Simulation summary

| compound | space group | system | method | result |
|---|---|---|---|---|
| ordered In₀.₂₅Ga₀.₅Al₀.₂₅As | Pmm2, no. 25 | +2.4% biaxial strain in the (100) plane, other dimensions held | r²SCAN | E_strain 13.95 meV/atom; average in-plane stress (tensile positive) 3.660 GPa |
| CoPd7 | Fm-3m | - | EAM (force field) | average volume per atom 14.3 Å3/atom |
| ordered RbAl₀.₂₅Ga₀.₇₅Si₀.₅Ge₀.₅ | Imm2, no. 44 | +1.6% uniaxial strain along [001] | optB88-vdW | calculated band-gap energy 0.00 eV |
| ordered Tl₂Sb₀.₅As₀.₅Bi | I4̄, no. 82 | - | r²SCAN | D(E) averaged from about 0.2 eV below to about 0.2 eV above E_F 0.145 states/eV per atom |